Computed values

Crystal & Symmetry & Method & Shear modulus G [GPa] & Young modulus [GPa] \\
\hline
skutterudite NiP₃ & - & r2SCAN meta-GGA & 85 & 209 \\
triclinic NaCaP₃O₉ & P-1 & r2SCAN+rVV10 & 32 & 83 \\
SrBe2N2 & I4/mcm & r2SCAN+rVV10 & 77 & 189 \\
tetragonal ordered Ga₀.₅Al₀.₅Sb & P-4m2 & r2SCAN meta-GGA & 33 & 83 \\
Ti4SiC3 & P63/mmc & r2SCAN meta-GGA & 161 & 384 \\
hexagonal MoRu₇ & P-6m2 & r2SCAN meta-GGA & 196 & 490 \\
rhombohedral In₂TeS₂ & R3m & r2SCAN+rVV10 & 15 & 40 \\
Ti5Te4 & I4/m & r2SCAN+rVV10 & 30 & 70 \\